| Crystal | Symmetry | Theory | Result |
|---|---|---|---|
| triclinic Br$_{10}$IrLa$_6$ | P$\bar{1}$, #2 | r2SCAN+rVV10 | E_above_hull 36 meV atom⁻¹; atomization energy per atom 4.77 eV atom⁻¹; volumetric mass density 5.04 g/cc; SOC-corrected formation energy -1.954 eV atom⁻¹ |
| monoclinic Cs$_2$Mo$_3$O$_{12}$U | P2/c, #13 | r2SCAN+U | E_above_hull 46 meV atom⁻¹; volumetric mass density 5.55 g/cc |
| monoclinic GaIn$_4$Mg | C2/m, #12 | r2SCAN | E_above_hull 78 meV atom⁻¹ |
| rhombohedral Co$_7$Lu$_2$ | R$\bar{3}$m, #166 | r2SCAN | E_above_hull 14 meV atom⁻¹; DOS at E$_F$ 0.77 per eV per atom; bare electronic specific heat coefficient γ 16.38 mJ/(mol K²) |
| double perovskite Ca2FeMoO6 | - | r2SCAN+U | E_above_hull 4 meV atom⁻¹ |
| monoclinic AgI$_4$Pu | P2/m, #10 | r2SCAN+rVV10 | E_above_hull 26 meV atom⁻¹ |
| orthorhombic AlAuSc | Pnma, #62 | r2SCAN | E_above_hull 6 meV atom⁻¹ |
| triclinic I$_{10}$La$_6$Re | P$\bar{1}$, #2 | r2SCAN+rVV10 | E_above_hull 12 meV atom⁻¹; atomization energy per atom 4.28 eV atom⁻¹; volumetric mass density 5.35 g/cc; SOC-corrected formation energy -1.442 eV atom⁻¹ |
| monoclinic AlLi$_2$NiO$_4$ | P2/m, #10 | r2SCAN+U | E_above_hull 0.0 meV atom⁻¹ |
| tetragonal Mn$_4$Nb$_5$W | P4/mmm, #123 | r2SCAN | E_above_hull 92 meV atom⁻¹ |
| Ba6IrS2Br3 | C2/m | r2SCAN+rVV10 | E_above_hull 11 meV atom⁻¹ |
| monoclinic I$_4$PuTl | C2/m, #12 | r2SCAN+rVV10 | E_above_hull 35 meV atom⁻¹ |